formula  symmetry  system  method  remark  density of states within about 0.2 eV of the Fermi level [states/eV per atom]  energy relative to the unstrained cell [meV/atom]  mean in-plane stress, positive in tension [GPa]
HgGeS  P3m1  -1.2% biaxial strain in the (0001) plane  DFT-LDA  doubtful: it relaxed to a cell whose proportions differ from the given one's by over 8%  0.127  1.086  -0.609